Calculated properties

## Rb<sub>6</sub>Au<sub>5</sub>Cl (C2/m)
r2SCAN meta-GGA results
volume: 41.0 Å^3/atom

## Ba<sub>2</sub>Pt<sub>3</sub>AgZn<sub>4</sub> (P-4m2)
r2SCAN meta-GGA results
volume: 21.2 Å^3/atom

## GdCmZr<sub>2</sub>O<sub>7</sub> (Imma)
r2SCAN meta-GGA results
volume: 13.6 Å^3/atom

## Ca<sub>3</sub>Sc<sub>2</sub>(SeO<sub>3</sub>)<sub>6</sub> (R-3c)
r2SCAN meta-GGA results
volume: 14.8 Å^3/atom

## MgAu<sub>5</sub>Sb (P4/mmm)
r2SCAN meta-GGA results
volume: 19.6 Å^3/atom

## Cs3Hg2SnBr9 (P-3m1)
r2SCAN+rVV10 results
volume: 35.2 Å^3/atom

## LaMgTe<sub>2</sub> (Amm2)
r2SCAN+rVV10 results
volume: 30.4 Å^3/atom

## CaGa4 (C2/m)
r2SCAN meta-GGA results
volume: 19.9 Å^3/atom

## Sc<sub>3</sub>RuAl<sub>3</sub>Ge<sub>2</sub> (P-62m)
r2SCAN meta-GGA results
volume: 17.4 Å^3/atom

## Cr<sub>2</sub>Rh<sub>5</sub>Ge (Pbam)
r2SCAN meta-GGA results
volume: 13.6 Å^3/atom

## CdZnO<sub>2</sub> (I-42d)
r2SCAN meta-GGA results
volume: 13.8 Å^3/atom

## Ba12Ga3O4 (Im-3)
r2SCAN+rVV10 results
volume: 33.4 Å^3/atom